{"compound": "BiAlPAs", "space_group": "P-4m2", "method": "DFT (LDA)", "remark": "without LO-TO splitting", "maximum zone-center phonon frequency (no LO-TO splitting) [cm-1]": 387}